DFT results

A (31-3)-oriented surface of Pd-Pt-In compound Pd₅Pt₅In₂ [C2/m, no. 12] was studied in r²SCAN, where its work function equals 5.14 eV.